Calculated properties

InAlN2 in P3m1, (0001) biaxial strain, ε = -0.75%
functional: r²SCAN+rVV10
computed minimum direct band gap: 1.319 eV
measured: Al0.5In0.5N (alloy, wurtzite, P63mc): optical gap = 2.56 eV (film, sputtered on sapphire, degenerate n-type 10^20-10^21 cm-3, Burstein-Moss shifted)

AlGe2TaO6 in Fm-3m
functional: PBE0@PBE
computed minimum direct band gap: 3.821 eV

ZnGeO2 in Cmc21, at 3 GPa
functional: mBJ
computed minimum direct band gap: 3.293 eV

MgSnO2 in I4mm
functional: hybrid DFT (HSE06)
computed minimum direct band gap: 3.021 eV

Ge3Hf3N8 in P-6, (0001) biaxial strain, ε = +2%
functional: hybrid DFT (HSE06)
computed minimum direct band gap: 2.826 eV

HfZrO4 in P-4m2
functional: GW (G₀W₀@LDA)
computed minimum direct band gap: 6.188 eV

K2Na2OCl2 in I4/mmm, constrained to the K2Na2OBr2 lattice
functional: PBE+D3(BJ)
computed minimum direct band gap: 1.171 eV

Ca2ZrTiO4S2 in I4mm
functional: hybrid DFT (HSE06)
computed minimum direct band gap: 3.579 eV

alpha-Al2O3 in R-3c
functional: GLLB-SC
computed minimum direct band gap: 9.238 eV
measured: band gap = 8.8 eV (α, direct)

Pb2ZrTiO6 in R3m
functional: DFT (r2SCAN)
computed minimum direct band gap: 3.158 eV

Ba2ZrTiO6 in Amm2
functional: RPBE
computed minimum direct band gap: 2.345 eV

TeMoO6 in P4/mbm
functional: DFT (PBE)
computed minimum direct band gap: 0.394 eV

Sr2ZrTiO6 in Pmm2
functional: hybrid DFT (HSE06)
computed minimum direct band gap: 4.024 eV

cubic HfO2 in Fm-3m
functional: DFT (PBEsol)
computed minimum direct band gap: 4.074 eV
measured: HfO2 (phase not stated): smallest direct gap = 5.9 eV

In6Se5S, 2D sheet
functional: GLLB-SC
computed minimum direct band gap: 3.048 eV

LaYAl2O6 in R32, uniaxial strain ε = +2.4% along [11-20]
functional: PBE0+D3(BJ)-ATM
remark: doubtful: the cells may differ in a second way, such as a distortion that only some of them made, so their differences needn't come from the stated change
computed minimum direct band gap: 6.627 eV

Sr3GaPO7 in P6_3mc
functional: PBE0@PBE
computed minimum direct band gap: 5.367 eV

Al2PSb in P-4m2
functional: DFT (PBEsol)
computed minimum direct band gap: 0.521 eV

BiTeI in P63mc
functional: HSEsol
computed minimum direct band gap: 1.698 eV
measured: BiTeI (P-3m1): band gap = 0.38 eV

InGaAl2P4 in Pm
functional: HSE06@PBE
computed minimum direct band gap: 2.104 eV

YLuSi2O7 in C2, (001) biaxial strain, ε = -1.5%
functional: DFT (PBE)
computed minimum direct band gap: 4.993 eV

In2GaAlN4 in P3m1, (0001) biaxial strain, ε = +1%
functional: DFT (PBE)
computed minimum direct band gap: 0.538 eV

PtSn2Nb2S10 in Cm
functional: PBE0@PBE
remark: doubtful: the step to a band edge, which was taken from another method's bands, may not hold here
computed minimum direct band gap: 0.997 eV

ZnSnO2 in P4mm, at a pressure of 2 GPa
functional: DFT (PBE)
computed minimum direct band gap: 1.632 eV